Computed values

A (101)-oriented surface of Sc<sub>2</sub>FeRh<sub>5</sub>B<sub>2</sub> [P4/mbm] was studied in r2SCAN meta-GGA, where its WF equals 3.74 eV.
A (301)-oriented surface of Mo<sub>3</sub>B<sub>2</sub> [P4/mbm] was studied in r2SCAN meta-GGA, where its WF equals 4.50 eV.
Within r2SCAN meta-GGA, the (10-11) surface of Mg4Rh3Ag [R-3m] is found to have a WF of 3.81 eV.
Within r2SCAN meta-GGA, a (210)-oriented surface of TiBe [Pm-3m] is found to have a WF of 3.92 eV.
A (100)-oriented surface of Fe<sub>8</sub>Co<sub>2</sub>Ga [C2/m] was studied in r2SCAN meta-GGA, where its WF equals 4.40 eV.
Within r2SCAN meta-GGA, a (310)-oriented surface of Pb<sub>8</sub>Te [I4/mmm] is found to have a WF of 4.01 eV.
A (310)-oriented surface of gamma-trititanium pentoxide [C2/c] was studied in r2SCAN meta-GGA, where its WF equals 3.68 eV.
Within r2SCAN meta-GGA, a (011)-oriented surface of theta-iron carbide is found to have a WF of 3.95 eV.
Within r2SCAN meta-GGA, a (111)-oriented surface of TiTaRu<sub>2</sub> [Fm-3m] is found to have a WF of 3.62 eV.
Within r2SCAN+rVV10, a (201)-oriented surface of CaPtSb [Pnma] is found to have a WF of 3.49 eV.
Within r2SCAN meta-GGA, the (103) surface of ThNi5P2 [Immm] (no spin) is found to have a WF of 4.19 eV.
Within r2SCAN meta-GGA, the (01-12) surface of V8Ga [R-3] is found to have a WF of 3.88 eV.